DFT results

HfZr$_3$Ni$_2$ (#99) by DFT-HSE06 -> lowest zone-center optical phonon frequency (negative if imaginary) 50.04 cm^-1
LaYSbO$_2$ (#107) by DFT-PBEsol -> lowest zone-center optical phonon frequency (negative if imaginary) 73.28 cm^-1
Rb$_2$Mg$_2$AsSb (#99) by N12 -> lowest zone-center optical phonon frequency (negative if imaginary) 65.51 cm^-1
HgZn$_4$Te$_5$ (#160), +3% uniaxial deformation along [1-100], cell otherwise fixed by Stillinger-Weber (force field) -> lowest zone-center optical phonon frequency (negative if imaginary) 26.88 cm^-1